With MEAM (force field), we obtain for a (11-20)-oriented surface of rhombohedral Mn3Fe2Co2 [R-3m, No. 166] (6.1 Å thick) a surface energy of 1.89 J/m².

With r2SCAN+D4+SOC, we obtain for a (100)-oriented surface of triclinic Rb2AgPS4 [P-1, No. 2] (11.5 Å thick) (remark: doubtful: it includes the strain energy of another functional's geometry) a surface energy of 0.31 J/m².

Calculations on a (010)-oriented surface of orthorhombic TiRh6Al5 [Cmmm, No. 65] (19.0 Å thick) with HSE06 (remark: doubtful: it includes the strain energy of another functional's geometry) yield a surface energy of 1.83 J/m².

Calculations on a (001)-oriented surface of tetragonal Pt2Cu3 [P42/m, No. 84] (7.6 Å thick) with PET-OMAD-S (machine-learned potential) yield a surface energy of 1.96 J/m².

With HSE06, we obtain for a (110)-oriented surface of tetragonal K2NiO2 [I4/mmm, No. 139] (11.1 Å thick) a surface energy of 0.19 J/m².

With PET-OMAD-S (machine-learned potential), we obtain for a (010)-oriented surface of orthorhombic TaSn2 [Fddd, No. 70] (4.9 Å thick) a surface energy of 1.28 J/m².

Calculations on a (0001)-oriented surface of rhombohedral Ir2CoAl4 [R-3m, No. 166] (19.9 Å thick) with optB86b-vdW (remark: doubtful: it includes the strain energy of another functional's geometry) yield a surface energy of 1.73 J/m².

With HSE06, we obtain for the (11-20) surface of MgBeZn2Te4 [P3m1] (8.5 Å film) a surface energy of 0.22 J/m².

Calculations on a (110)-oriented surface of monoclinic ZrO2 [P21/c, No. 14] (10.9 Å thick) with optB88-vdW (remark: doubtful: it includes the strain energy of another functional's geometry) yield a surface energy of 1.60 J/m². Experimentally, ZrO2 (monoclinic, P21/c) has a mean surface energy of 2.9 J/m² (surface enthalpy, hydrated surface, averaged over facets, calorimetry on nanoparticles).

With MEAM (force field), we obtain for a (110)-oriented surface of beta-PtAl (10.8 Å thick) a surface energy of 1.85 J/m².

Calculations on a (100)-oriented surface of tetragonal Fr2HgF2Cl2 [I4/mmm, No. 139] (5.0 Å thick) with PET-MAD-S 1.6 (machine-learned potential) yield a surface energy of 0.26 J/m².

Calculations on a (100)-oriented surface of tetragonal PtPd3 [I4/mmm, No. 139] (5.8 Å thick) with HSE06 (remark: doubtful: it includes the strain energy of another functional's geometry) yield a surface energy of 1.59 J/m².

With MS-B86bl, we obtain for the (11-20) surface of CrIr2Pd [R-3m] (8.0 Å film) (remark: doubtful: it includes the strain energy of another functional's geometry) a surface energy of 2.70 J/m².

Calculations on a (100)-oriented surface of tetragonal MoRh4Pt4 [I4/mmm, No. 139] (12.2 Å thick) with MACE-MPA-0 (machine-learned potential) yield a surface energy of 2.24 J/m².

With PBEsol, we obtain for the (110) surface of Ti2Mo2Ru [I4/mmm] (6.5 Å film) a surface energy of 2.85 J/m².

Calculations on a (100)-oriented surface of tetragonal BeTl2SiTe4 [I-42m, No. 121] (4.2 Å thick) with r2SCAN yield a surface energy of 0.24 J/m².